Computed values

Within r²SCAN, paired Pb-on-Zr and Zr-on-Pb antisites in orthorhombic perovskite O3PbZr (Pbam) (charge: 0) is found to have a defect formation energy E_form of a closely spaced antisite pair of 2.51 eV.
Paired Ta-on-Ti and Ti-on-Ta antisites in rhombohedral C2TaTi (R-3m) (charge: 0) was studied in r²SCAN, where its defect formation energy E_form of a closely spaced antisite pair equals -0.06 eV.
Paired Co-on-Ni and Ni-on-Co antisites in cubic Co7NiSi16 (Fm-3m) (charge: 0) was studied in r²SCAN, where its defect formation energy E_form of a closely spaced antisite pair equals 0.00 eV.
Paired Ir-on-Y and Y-on-Ir antisites in CsCl-type IrY (charge: 0) was studied in r²SCAN, where its defect formation energy E_form of a closely spaced antisite pair equals 4.72 eV.
Within r²SCAN, paired Te-on-V and V-on-Te antisites in monoclinic Te4V3 (C2/m) (charge: 0) (remark: ends as another defect, in which an exchanged atom lies far from the site that it was given) is found to have a defect formation energy E_form of a closely spaced antisite pair of 5.23 eV.
Mo and Zr on each other's sites in ZrMoSi (Pnma) (charge: 0) was studied in r²SCAN, where its defect formation energy E_form of a closely spaced antisite pair equals 1.62 eV.
Paired Rh-on-Si and Si-on-Rh antisites in tetragonal LaRh2Si2 (I4/mmm) (charge: 0) was studied in r²SCAN, where its defect formation energy E_form of a closely spaced antisite pair equals 2.50 eV.
Paired Tc-on-V and V-on-Tc antisites in cubic TcV (Pm-3m) (charge: 0) was studied in r²SCAN, where its defect formation energy E_form of a closely spaced antisite pair equals 1.26 eV.
Hf and Zr on each other's sites in Hf3ZrO8 (I-42m) (charge: 0) was studied in r²SCAN (remark: Another defect let the crystal relax to a form that is 22 meV per atom lower, so the crystal is unstable at 0 K, and these numbers are for the undistorted form), where its defect formation energy E_form of a closely spaced antisite pair equals 0.00 eV.
Paired Cu-on-Sb and Sb-on-Cu antisites in hexagonal Cu10Sb3 (P63/m) (charge: 0) was studied in r²SCAN, where its defect formation energy E_form of a closely spaced antisite pair equals 0.96 eV.
Paired B-on-Mn and Mn-on-B antisites in beta-BMn (charge: 0) was studied in r²SCAN (remark: ends as another defect, in which an exchanged atom lies far from the site that it was given), where its defect formation energy E_form of a closely spaced antisite pair equals 7.79 eV.
Within r2SCAN+rVV10, paired Cd-on-Te and Te-on-Cd antisites in tetragonal ordered CdTe0.2S0.8 (I-4m2) (charge: 0) (remark: ends as another defect, in which an exchanged atom lies far from the site that it was given) is found to have a defect formation energy E_form of a closely spaced antisite pair of 3.04 eV.
Within r2SCAN+rVV10, paired C-on-S and S-on-C antisites in 1T-CS2Ta2 (charge: 0) is found to have a defect formation energy E_form of a closely spaced antisite pair of 4.48 eV.
Within r2SCAN+rVV10, paired Cd-on-Hg and Hg-on-Cd antisites in rhombohedral ordered Hg0.5Cd0.5Te (R3m) (charge: 0) is found to have a defect formation energy E_form of a closely spaced antisite pair of 0.01 eV.
Paired Ge-on-Si and Si-on-Ge antisites in triclinic Ge7Si25 (P1) (charge: 0) was studied in r²SCAN, where its defect formation energy E_form of a closely spaced antisite pair equals -0.01 eV.
Paired Pd-on-S and S-on-Pd antisites in tetragonal PdS (charge: 0) was studied in r²SCAN (remark: ends as another defect, in which an exchanged atom lies far from the site that it was given), where its defect formation energy E_form of a closely spaced antisite pair equals 3.05 eV.
Ge and Nb on each other's sites in Ca7Ge2NbN9 (P21/m) (charge: 0) was studied in r²SCAN, where its defect formation energy E_form of a closely spaced antisite pair equals 1.48 eV.
Paired Ag-on-As and As-on-Ag antisites in proustite (Ag3AsS3) (charge: 0) was studied in r²SCAN, where its defect formation energy E_form of a closely spaced antisite pair equals 1.46 eV.
Within r²SCAN, Al and Ge on each other's sites in Y2AlGe3 (Pnma) (charge: 0) (remark: ends as another defect, in which an exchanged atom lies far from the site that it was given) is found to have a defect formation energy E_form of a closely spaced antisite pair of 0.92 eV.
Paired Fe-on-Ge and Ge-on-Fe antisites in D019 Fe3Ge (charge: 0) was studied in r²SCAN, where its defect formation energy E_form of a closely spaced antisite pair equals 1.61 eV.
Paired N-on-O and O-on-N antisites in γ-NOTa (charge: 0) was studied in r²SCAN, where its defect formation energy E_form of a closely spaced antisite pair equals 0.37 eV.
Paired As-on-Ga and Ga-on-As antisites in WZ AsGa (charge: 0) was studied in r²SCAN, where its defect formation energy E_form of a closely spaced antisite pair equals 2.65 eV.
Within r²SCAN, paired Ga-on-In and In-on-Ga antisites in hexagonal GaInO3 (P63/mmc) (charge: 0) is found to have a defect formation energy E_form of a closely spaced antisite pair of 0.90 eV.
Paired Cu-on-In and In-on-Cu antisites in monoclinic ordered CuInTe1.5S0.5 (C2) (charge: 0) was studied in r2SCAN+rVV10, where its defect formation energy E_form of a closely spaced antisite pair equals 0.73 eV.